Simulation summary

When SbBO4 (I41/amd) is calculated with GGA-PBE, the bulk elastic modulus is 194 GPa.
When ReBr2Cl2 (Fdd2) is calculated with r2SCAN+rVV10, the maximum magnetic moment on an individual atom is 1.53 μ_B, the magnetization is 0.00 T and the ferromagnetic stabilization energy relative to the lowest competing magnetic order is -48 meV per magnetic atom.
We ran G0W0 with the Bethe-Salpeter equation (from r2SCAN) on RbScO$_{2}$ (No. 166) (remark: estimated for the indirect exciton, with the direct one at 5.56 eV) and found that its computed E$_{g}$^opt (G0W0+BSE) is 5.15 eV.
When Cs$_{3}$AcCl$_{6}$ (No. 167) is calculated with GGA-PBE, the magnetic moment per atom is 0.0 μB per atom.
When K$_{2}$FeGeTe$_{4}$ (No. 121) is calculated with r²SCAN, the ρ$_{calc}$ is 4.53 g/cc, the energy relative to competing phases is 26 meV per atom and the cohesion energy is 3.00 eV atom⁻¹.
We ran r²SCAN on hexavanadium tridecaoxide (V$_{6}$O$_{13}$) (No. 8) and found that its ρ$_{calc}$ is 3.87 g/cc, its energy relative to competing phases is 34 meV per atom, its cohesion energy is 5.98 eV atom⁻¹ and its DOS at E$_{F}$ is 0.23 per eV per atom. In experiments on V6O13 (C2/m), the density is 3.91 g/cm³.
When Ca$_{2}$BeCrN$_{4}$ (No. 82) is calculated with r2SCAN+rVV10, the heat of formation is -1.0 eV atom⁻¹.
When cobalt oxide hydroxide (CoO$_{2}$H) (No. 58) is calculated with GGA-PBE, the heat of formation is -1.0 eV atom⁻¹.
We ran r²SCAN on ZrV$_{2}$H$_{4}$ (No. 88) and found that its atomic volume is 8 Å^3/atom.
We ran r2SCAN+rVV10 on K$_{2}$InAlS$_{4}$ (No. 82) and found that its atomic volume is 26 Å^3/atom.
We ran r²SCAN on AgUO2(PO4) (P4/nmm) and found that its heat of formation is -2.4 eV atom⁻¹.
When Sr$_{2}$CuGa$_{2}$O$_{7}$ (No. 113) is calculated with r²SCAN, the magnetic moment per atom is 0.0 μB per atom.